Crystal  Case  Theory  Remark  Result
Ge(100)-(2×1), with one H on each dimer atom  etch step (*Ge)2(*GeH)GeBr + H2O(g) → (*Ge)2GeBr(OH) + *GeH2 (H2O breaking the Ge-Ge dimer bond), 1.28 nm² cell  transition-state theory on HSE06-D3(BJ)//r2SCAN+rVV10  r2SCAN+rVV10 missed its lab check on barriers  log10(r/s⁻¹) for barrier crossing per vacant site from the gas at 1 Torr and 25 °C -17.1; log10(r/s⁻¹) for barrier crossing per vacant site from the gas at 1 Torr and 250 °C -8.7; log10(r/s⁻¹) for barrier crossing per vacant site from the gas at 1 Torr and 600 °C -4.2; log₁₀[k(25 °C)/s⁻¹] for reaction from the adsorbed complex -11.3; log₁₀[k(250 °C)/s⁻¹] for reaction from the adsorbed complex -1.5
Si(100)(2×1) with two F atoms per dimer (one on each Si)  etch step (*Si)2(*SiF)SiF + CF3(g) → (*Si)(*SiF)SiF(CF3) + *Si• (CF3• breaking the Si-Si back bond), 1.18 nm² slab model  transition-state theory on rev-vdW-DF2//r2SCAN+rVV10  r2SCAN+rVV10 missed its lab check on barriers; a lower path may exist; for an etchant aimed at that atom, though a free one may go elsewhere; semilocal DFT tends to lower or remove radicals' barriers  log10(r/s⁻¹) for barrier crossing per vacant site from the gas at 1 Torr and 25 °C -2.5; log10(r/s⁻¹) for barrier crossing per vacant site from the gas at 1 Torr and 250 °C -0.8; log10(r/s⁻¹) for barrier crossing per vacant site from the gas at 1 Torr and 600 °C 0.3; log₁₀[k(25 °C)/s⁻¹] for reaction from the adsorbed complex 5.5; log₁₀[k(250 °C)/s⁻¹] for reaction from the adsorbed complex 8.1
α-cristobalite SiO$_2$(101) at a hydroxyl coverage of 4.9 nm⁻² (one OH per silanol Si)  reaction O-SiHCl2* + N2O → O-SiCl2(OH)* + N2 (oxidant's insertion; following O-H* + SiHCl3 → O-SiHCl2* + HCl; the grafted Si is bonded to one O of the surface), lateral cell size 1.63 nm²  transition-state theory on r2SCAN+rVV10  not checked against measurements  log10(r/s⁻¹) per free site from the gas at 1 Torr and 100 °C -20.4; log10(r/s⁻¹) per free site from the gas at 1 Torr and 200 °C -15.4; log10(r/s⁻¹) per free site from the gas at 1 Torr and 300 °C -12.1; log10(r/s⁻¹) per free site from the gas at 1 Torr and 400 °C -9.8; log10(k$_f$/s⁻¹) at 100 °C starting from the adsorbed pre-reaction complex -14.3; log10(k$_f$/s⁻¹) at 200 °C starting from the adsorbed pre-reaction complex -8.6